Formula & Case & Theory & Remark & Result \\
\hline
In-deficient site (V_In) with 2 H added, close to the a-HfO$_2$/a-In$_3$GaZn$_2$O$_8$ interface & depth in a-In$_3$GaZn$_2$O$_8$ = 3.2 Å, relative to interface 1 & r2SCAN meta-GGA & one site in one model; includes a wider rearrangement of the stack; the passivant doesn't stay bonded at the defect; not checked against measurements & total binding energy with respect to 2 isolated H atoms (positive = stable), with the charge state held at +1 8.39 eV \\
an O vacancy with added 2 H near the interface of amorphous Al2O3 on amorphous InGa3Zn2O8 & 2.6 Å into the amorphous InGa3Zn2O8 from interface 1 & HISS & one site in one model; includes a wider rearrangement of the stack; not checked against measurements & energy released on binding 2 free H atoms, for E$_F$ = E$_{CBM}$ of amorphous InGa$_3$Zn$_2$O$_8$ 5.47 eV \\
vacant O site with 2 additional H near the a-SiO$_2$/a-InGaZnO$_4$ interface (model #2) & depth in a-SiO$_2$ = 1.8 Å, relative to interface 2 & HISS & one site in one model; not checked against measurements & total binding energy with respect to 2 isolated H atoms (positive = stable), with the charge state held at +2 5.03 eV; total binding energy with respect to 2 isolated H atoms (positive = stable), with the charge state held at +1 4.01 eV; total binding energy with respect to 2 isolated H atoms (positive = stable), with the charge state held at 0 4.89 eV; energy released on binding 2 free H atoms, for E$_F$ = E$_{CBM}$ of amorphous InGaZnO$_4$ 4.89 eV \\
O vacancy decorated with 2 H atoms close to the a-Al$_2$O$_3$/bixbyite-In$_2$O$_3$(001) interface & depth in a-Al$_2$O$_3$ = 0.1 Å, relative to interface 1 & HISS & one site in one model; a nearby site is lower; a lower state of another sort isn't counted; a lower structure may be missing; the passivant doesn't stay bonded at the defect; its depth differs with its charge; not checked against measurements & total binding energy with respect to 2 isolated H atoms (positive = stable), with the charge state held at +2 5.46 eV \\
O-deficient site (V_O) with 2 H added, close to the a-Al$_2$O$_3$/a-InGaZn$_4$O$_7$ interface & depth in a-Al$_2$O$_3$ = 0.2 Å, relative to interface 1 & HSE06 hybrid DFT & one site in one model; a nearby site is lower; a lower state of another sort isn't counted; a lower structure may be missing; its depth differs with its charge; not checked against measurements & total binding energy with respect to 2 isolated H atoms (positive = stable), with the charge state held at +2 5.50 eV; energy released on binding 2 free H atoms, for E$_F$ = E$_{CBM}$ of amorphous InGaZn$_4$O$_7$ 5.50 eV \\
O-deficient site (V_O) with 2 H added, close to the a-Al$_2$O$_3$/a-InGaZnO$_4$ interface & depth in a-InGaZnO$_4$ = 2.5 Å, relative to interface 2 & HISS & one site in one model; a nearby site is lower; a lower state of another sort isn't counted; a lower structure may be missing; the passivant doesn't stay bonded at the defect; includes a wider rearrangement of the stack; an unsure charge correction; not checked against measurements & total energy gain from adding 2 free H atoms, with the Fermi level at the top of the valence band of amorphous InGaZnO$_4$ 11.82 eV; E$_b$ relative to 2 free H atoms (positive if bound), E$_F$ at midgap of a-InGaZnO$_4$ 8.26 eV \\
an O vacancy with added 2 H near the interface of amorphous HfO2 on amorphous InGaZn4O7 & 6.7 Å into the amorphous InGaZn4O7 from interface 1 & HSE06 hybrid DFT & one site in one model; a lower structure may be missing; not checked against measurements & total binding energy with respect to 2 isolated H atoms (positive = stable), with the charge state held at +2 4.28 eV \\
O-deficient site (V_O) with 2 H added, close to the a-Al$_2$O$_3$/a-In$_3$GaZn$_2$O$_8$ interface & depth in a-Al$_2$O$_3$ = 5.2 Å, relative to interface 1 & HSE06 hybrid DFT & one site in one model; a nearby site is lower; a lower state of another sort isn't counted; a lower structure may be missing; not checked against measurements & total binding energy with respect to 2 isolated H atoms (positive = stable), with the charge state held at +2 5.32 eV; energy released on binding 2 free H atoms, for E$_F$ = E$_{CBM}$ of amorphous In$_3$GaZn$_2$O$_8$ 5.32 eV \\
O-deficient site (V_O) with 2 H added, close to the a-HfO$_2$/a-InGa$_3$Zn$_2$O$_8$ interface & depth in a-HfO$_2$ = 2.0 Å, relative to interface 1 & HISS & one site in one model; not checked against measurements & total binding energy with respect to 2 isolated H atoms (positive = stable), with the charge state held at 0 5.93 eV \\
O-deficient site (V_O) with 2 H added, close to the a-HfO$_2$/a-In$_2$O$_3$ interface & depth in a-HfO$_2$ = 2.0 Å, relative to interface 1 & r2SCAN meta-GGA & one site in one model; a lower structure may be missing; the passivant doesn't stay bonded at the defect; not checked against measurements & total energy gain from adding 2 free H atoms, with the Fermi level at the top of the valence band of amorphous In$_2$O$_3$ 9.59 eV; E$_b$ relative to 2 free H atoms (positive if bound), E$_F$ at midgap of a-In$_2$O$_3$ 8.46 eV; energy released on binding 2 free H atoms, for E$_F$ = E$_{CBM}$ of amorphous In$_2$O$_3$ 7.34 eV \\
O-deficient site (V_O) with 2 H added, close to the a-Al$_2$O$_3$/a-SiO$_2$ interface & depth in a-Al$_2$O$_3$ = 0.6 Å, relative to interface 1 & HISS & one site in one model; not checked against measurements & total binding energy with respect to 2 isolated H atoms (positive = stable), with the charge state held at 0 5.02 eV; energy released on binding 2 free H atoms, for E$_F$ = E$_{CBM}$ of amorphous Al$_2$O$_3$ 5.02 eV \\
Si vacancy with added 2 H near the interface of SiO2 on 4H-SiC(11-20) & 2.3 Å on the 4H-SiC side of interface 1 & r2SCAN meta-GGA & one site in one model; not checked against measurements & total binding energy with respect to 2 isolated H atoms (positive = stable), with the charge state held at -2 8.32 eV; binding energy (positive if bound) relative to 2 free H atoms (Fermi level at the CBM of 4H-SiC) 8.32 eV \\